DFT results

Crystal; Symmetry; Case; Method; Remark; Formation energy with the Fermi level at midgap [eV]; Ground-state defect charge for EF − EV = Eg/2 [e]
ZrSiO4; I41/amd; Ar(i) defect, each chemical potential set to the energy per atom of the pure element; rev-vdW-DF2 with HSE06 band edges; "a lower state may be missing; not checked against measurements"; 7.03; 0.00